DFT results

Task: estimate the r²SCAN result for AlO6PdSr2 in I4/m, no. 87.
Answer: electric field gradient Vzz at Sr -1.70 ×10²¹ V/m², asymmetry parameter η of the Sr EFG tensor 0.00, magnitude of the Sr quadrupole coupling constant 12.5 MHz, highest Sr NQR frequency 2.09 MHz, electric field gradient Vzz at Al 0.36 ×10²¹ V/m² and asymmetry parameter η of the Al EFG tensor 0.00